DFT results

Zr2TiMo4CrN3 (P4/mmm) by r²SCAN (remark: the magnetic order is undecided) → max. atomic moment 1.87 Bohr magnetons, saturation magnetization 0.00 T, absolute value of the spin polarization at E_F 0.00 %, energy of the lowest non-ferromagnetic order relative to the ferromagnetic state -3 meV per magnetic atom